Simulation summary

[DFT-PBEsol] fluorite-type CoSi2 in Fm-3m, neutral Si vacancy, 24-atom cell: mean outward shift of the defect site's first shell of neighbours = -0.015 Å, largest shift of a host atom = 0.015 Å
[r2SCAN+D3(BJ)] 24H-CdI2 in P3m1, sheet, 4 layers: electron effective mass = 0.47 m_e
[PBE+D3(BJ)] Bi2Sb2Se3Te3 in Cm: volume = 29.8 Å³/atom
[DFT-PBEsol] HfZrC (100) in Pmn2_1, orthorhombic, 6.6 Å film: work function = 3.21 eV
[DFT-PBEsol] EuB6 in Pm-3m, (110) surface, 5.8 Å film (remark: doubtful): density of states within about 0.2 eV of the Fermi level = 0.561 states/eV per atom, spin polarisation near the Fermi level = 63.98 %
[DFT-PBEsol] EuVSe4 in I41/amd: formation energy = -0.88 eV/atom
[DFT-HSE06] cadmium antimonide (010) in Pbca, orthorhombic, 4.1 Å film: electron affinity = 3.36 eV
[PBE+D3(BJ)] claudetite (arsenic trioxide) in P2_1/c, monoclinic, 2D sheet, 1 layer: ionization potential = 6.06 eV
[DFT-PBE] Ni3Al4 (001) in C2/m, monoclinic, 4.6 Å film: work function = 4.33 eV
[HSEsol] ordered SnSe0.5Te0.5 (11-20) in R-3m, rhombohedral, 4.3 Å film: computed smallest direct gap = 1.598 eV
[DFT-PBEsol] wurtzite BP in P63mc, (10-10) surface, 5.5 Å film: surface energy = 1.63 J/m2
[AM05] Tc2Al in I4/mmm, tetragonal, V_{Al}^{0}, 27-atom cell: density of states within about 0.4 eV of the Fermi level = 0.523 states/eV per atom